First-principles data

tetragonal Rh4LaGe2 (space group P4_2/mnm), V_La⁰, supercell of 28 atoms / rMS-RPBEl / density of states within about 0.4 eV of the Fermi level: 0.638 states/eV per atom
trigonal Sc3Si5 (space group P31m) / DFT (PBEsol) / density of states within about 0.4 eV of the Fermi level: 0.349 states/eV per atom
trigonal W2NbS3Se3 (space group P3m1) / r²SCAN+SOC / density of states within about 0.4 eV of the Fermi level: 0.258 states/eV per atom
Y4As3Te (space group P63/mmc) / BEEF-vdW / density of states within about 0.4 eV of the Fermi level: 0.263 states/eV per atom